Compound  Space group  Case  Functional  Remark  Result
amorphous GaZnO_x (Ga/Zn = 1/5)  -  Ga atom (bonded to 4 O; 3.98 Å from the defect) at interstitial H (charge +1; as a hydroxyl; nearest metals Zn at 2.4 Å, Zn at 2.5 Å, Zn at 2.5 Å, Zn at 2.6 Å and Zn at 2.6 Å)  r²SCAN  such values missed their lab check; a learned potential made the glass  quadrupole coupling C_Q of ⁷¹Ga -13.4 MHz; field-gradient asymmetry η 0.77
amorphous InGaO_x (In/Ga = 1/2)  -  O atom (bonded to 1 In and 2 Ga; 3.22 Å from the defect) at an O vacancy (charge +2; the missing O was bonded to 1 In and 2 Ga; nearest metals In at 2.1 Å, Ga at 2.2 Å, Ga at 2.4 Å, Ga at 3.0 Å and Ga at 3.7 Å)  LAK on r2SCAN geometries  such values missed their lab check; a learned potential made the glass; includes a lasting rearrangement of the glass  quadrupole coupling C_Q of ¹⁷O 4.25 MHz
reaction TaF5* → TaF4* + F* on Si-terminated TaSi2(10-12) precovered with 15.7 F per nm²  -  slab cell with a surface area of 1.53 nm²  rev-vdW-DF2  this method missed its lab check on clean surfaces' barriers; the layer has a lower arrangement that the search missed; the surface itself rearranges; counts from the reactant's rearranged layer; the search may have missed a lower arrangement of the layer; may include a further rebuilding of the surface  energy of the transition state less that on the clean surface, both relative to the gas 0.26 eV
In2O3  Ia-3  bixbyite-type structure, in tension along [111], other stresses relaxed  r²SCAN  -  true tensile stress (at 1% tensile strain) 1.72 GPa; true tensile stress (at 2.5% tensile strain) 4.21 GPa; true tensile stress (at 5% tensile strain) 8.02 GPa; true tensile stress (at 7.5% tensile strain) 11.3 GPa; true tensile stress (at 10% tensile strain) 13.8 GPa; true tensile stress (at 12.5% tensile strain) 14.8 GPa
amorphous SiO2 with 4.1 OH per nm²  -  band of the antisymmetric Si-O stretch of O bonded to C and Si (mixed with the O-C stretch of CH3 bonded to O; one mode per cell) at the reacting site after the step O-H* + SiPh(OMe)3 → O-SiPh(OMe)2* + MeOH, 1.5 nm² cell  r2SCAN+rVV10  one small patch, and a learned potential made the glass; the product may have lower forms  mean length of the stretching bonds 1.630 Å; Cartesian force constant between the bond's two atoms (along the bond) 25.6 eV/Å²; share of the named motion in the band 64 %
amorphous InGaO_x (In/Ga = 1/1)  -  O atom (bonded to 1 In and 2 Ga; 3.20 Å from the defect) at an O vacancy (charge +2; the missing O was bonded to 2 In and 1 Ga; nearest metals In at 2.1 Å, In at 2.7 Å, Ga at 3.0 Å, Ga at 3.0 Å and Ga at 3.2 Å)  r²SCAN  not checked against measurements; a learned potential made the glass; includes a lasting rearrangement of the glass; without the cell's charged background, about 0.2 eV higher per unit of positive charge; with the core hole its sign may differ  initial-state O 1s binding-energy shift (relative to its element's mean in the defect-free film) -0.35 eV; initial-state O 1s binding-energy shift (relative to the same atom without the defect) 0.01 eV
amorphous SiOCN containing 11 atomic percent hydrogen (modeled as Si40O40N18C10H14)  -  reaction Si-N + HBr → Si-Br + H-N of one molecule with one Si-N bond, single representative site, bond length 1.78 Å, nearest neighbors 1 O, 2 N and 1 C for the attacked Si and 3 Si for the leaving N, Si–N–Si angles of 109° and 126° with the breaking bond  r2SCAN+rVV10  this method missed its lab check on reaction energies; the glass is a bond-switching model; the attacked bond doesn't fully break  free energy of reaction (each gas at 1 bar, 25 °C) 1.31 eV; free energy of reaction (each gas at 1 bar, 400 °C) 1.91 eV; free energy of reaction (each gas at 1 bar, 900 °C) 2.68 eV
wurtzite AlN  P63mc  B on Al's site next to Sc on Al's site, charge -1, spin 1/2, about C1 symmetry, nucleus: Al with 4 N at 1.88 to 1.90 Å, 5.31 Å from the atom with the most spin  HSE06  the isotropic part lacks core polarization  isotropic ²⁷Al hyperfine coupling a 53.4 MHz; axial ²⁷Al hyperfine coupling b (A∥ = a + 2b) 2.14 MHz
unsupported 5-cation-layer Hf0.5Zr0.5O2 (010) slab cleaved from the monoclinic P21/c phase  -  Hf/Zr/Hf/Zr plane sequence, bare faces  r2SCAN+rVV10  not checked against measurements; the k-mesh can miss a band edge  ionisation energy (mean of both faces) 8.11 eV; electron affinity (mean of both faces) 4.41 eV
an α-In2Se3-type monolayer of Al2S2Se (S-Al-S-Al-Se from the bottom)  -  the polar form is the one with its fourfold metal below, in a form that is polar, but stacked as AbBaC, on the polar form's lattice  r²SCAN  not checked against measurements  energy relative to the polar form 4.47 meV per 5-atom cell
F-43m InSb host with beryllium incorporated at 6.25% of the indium lattice positions (9.0×10²⁰ cm⁻³)  -  periodically repeated neutral impurity, at the pure host's r2SCAN+rVV10 lattice constants, SOC not included  r²SCAN  the same calculation in HSE06 missed its lab check  calculated change in the band gap on doping (between the host-like band edges) 0.059 eV
rutile SnO2  P42/mnm  Au on Sn's site, net spin 0 μB at charge +1 and 1 μB at charge 0  DD-r2SCAN  -  transition level above valence band (+1/0) 2.29 eV; transition level below conduction band (+1/0) 1.70 eV
wurtzite ZnO(10-10) fluorinated to 11.9 F/nm²  -  surface O atom (bonded to 2 Zn, and to Cl of the adsorbate; 1.6 Å below the adsorbate-free surface's top heavy atom) beside reacted ClF3 (split into ClF2 (on O and Zn) and F (on Zn)), adsorbed at an areal density of 0.75/nm²  r2SCAN+rVV10  the surface is metastable, as it has a lower form; other products may be lower  shortest bond length O-Zn 2.06 Å; longest bond length O-Zn 2.07 Å; bond length O-Cl (to the adsorbate) 1.65 Å
diamond cubic Si  Fd-3m  Au on Si's site next to Sn on Si's site, charge 0, spin 1/2, about Cs symmetry, nucleus: Si with 4 Si at 2.32 to 2.36 Å, 4.7 Å from the atom with the most spin, mean of 2 alike  HSE06  -  net spin on the atom (in its Voronoi cell) 0.018 electrons; net s spin on the atom (in its PAW sphere) 0.002 electrons; net p spin on the atom (in its PAW sphere) 0.009 electrons
bixbyite Y2O3  -  N(O)–N(O) pair, defect charge +4, C1 point symmetry  r²SCAN  -  bond length N-N (at the defect) 1.124 Å; net spin moment 0 μB
SiH2I2* ⟶ SiHI2* + H* on a 6.3 nm⁻² I-precovered, Si-terminated PtSi(011) surface (b < a < c)  -  slab cell with a surface area of 1.58 nm²  rev-vdW-DF2  this method missed its lab check on clean surfaces' barriers; the surface itself rearranges  activation barrier from the adsorbed reactant 1.86 eV; reverse activation barrier from the separately adsorbed products 1.14 eV
SiCl2F2(ads) → SiCl2F(ads) + F(ads) on Ti5Si3(0001) with mixed Si/Ti termination  -  -  optB88-vdW//rev-vdW-DF2  the same calculation in rev-vdW-DF2 missed its lab check; the program warned about an electronic state; the barrier may be too low, as DFT didn't follow the whole path; it probably has a faster way to split  activation barrier from the adsorbed reactant 0.19 eV; energy of the transition state relative to the gas-phase reactant -2.00 eV
fluorite CaF2  -  V(Ca)–Mg(Ca) pair, in the lowest-energy configuration along its migration path  r²SCAN  not checked against measurements  lowest principal value of the elastic dipole (positive if it expands the crystal) (charge -2, Fermi level at the valence band top) 3.0 eV; middle principal value of the elastic dipole (positive if it expands the crystal) (charge -2, Fermi level at the valence band top) 4.7 eV; highest principal value of the elastic dipole (positive if it expands the crystal) (charge -2, Fermi level at the valence band top) 6.9 eV
bare Co(0001)  -  O atom (bonded to H and O) of intact adsorbed H2O2, coverage 1.19 per nm²  r2SCAN+rVV10  at best metastable, as a reacted form is lower  bond length O-H 0.98 Å; bond length O-O 1.47 Å; height above the adsorbate-free surface's top heavy atom 3.0 Å
Ag at the coincidence interface of Mo(110) with bcc Ta(110)  -  substituting on the most compressed Mo site, one solute atom per 0.63 nm², matched at 9:8 surface cells, rotated by 19.5°, Ta strained by 1.1% and 1.1%  r²SCAN  not checked against measurements; an idealized interface, with no sites tried inside the Ta; an atom of the conductor has entered the other material  segregation energy from a substitutional site in bulk Mo (negative if bound) 0.25 eV
the gas-phase ligand exchange AlHCl2 + SiH4 → AlH2Cl + SiH3Cl  -  -  ωB97X-D3(BJ)  -  reaction entropy at 298 K and 1 bar 10.8 J/(mol K); zero-point contribution to the reaction enthalpy -1.0 kJ/mol
amorphous GaZnO_x (Ga/Zn = 2/1)  -  O atom (neighbours Ga at 1.81 Å (which has 4 O), Ga at 1.87 Å (4 O), Zn at 2.05 Å (5 O); 3.09 Å from the defect) at an O vacancy holding one H (charge +1; as H on metal; the missing O was bonded to 3 Ga; nearest metals Ga at 1.7 Å, Ga at 2.1 Å, Ga at 3.0 Å, Ga at 3.0 Å and Zn at 3.1 Å)  r²SCAN  not checked against measurements; a learned potential made the glass; without the cell's charged background, about 0.2 eV higher per unit of positive charge; with the core hole its sign may differ  initial-state O 1s binding-energy shift (relative to its element's mean in the defect-free film) 0.80 eV; initial-state O 1s binding-energy shift (relative to the same atom without the defect) -0.16 eV
inward hopping of O atoms at the CoAl(110) surface with Al/Co termination  -  most weakly bound O adatom at a coverage of 4.4 atoms/nm² (3 per cell), the rest remaining adsorbed, from its most stable surface site to its most stable subsurface site within 2.15 Å of the surface  rev-vdW-DF2  not checked against measurements; a lower route may have been missed; the saddle leads to a state with another adatom moved  overall barrier (without zero-point energy) 2.19 eV; zero-point correction to the barrier -0.02 eV; rate prefactor (300 °C) 7.4e+12 s⁻¹
trisilylamine adsorbed on bare monoclinic HfO2(001)  -  coverage 0.95 per nm², reacted: split into Si3NH8 (on Hf and O) and H (on Hf), 1 Si-H bond opened  r2SCAN+rVV10  not checked against measurements; the surface is metastable, as it has a lower form; other products may be lower  reactive adsorption energy from the gas (negative if exothermic) -2.80 eV